Computed values

With r²SCAN, we obtain for La5Ir19P12 in P-62m a cell volume per atom of 15.8 A^3/atom.
With r²SCAN+U+rVV10, we obtain for Sc3VO6 in R-3 a cell volume per atom of 11.4 A^3/atom.
Calculations on Hf3TiC4 in Pm-3m with r²SCAN yield a cell volume per atom of 12.0 A^3/atom.
With r²SCAN+rVV10, we obtain for Ga2SnTe in I-42d a cell volume per atom of 29.5 A^3/atom.
With HSE06, we obtain for LaMoN3 in R3c a cell volume per atom of 12.9 A^3/atom.
Calculations on La5Cu19P12 in P-62m with r²SCAN yield a cell volume per atom of 15.4 A^3/atom.
With r²SCAN, we obtain for Hf5MnRu4 in P4/mmm a cell volume per atom of 16.5 A^3/atom.
Calculations on Na2GaH5 in C2/c with r²SCAN+rVV10 yield a cell volume per atom of 12.3 A^3/atom.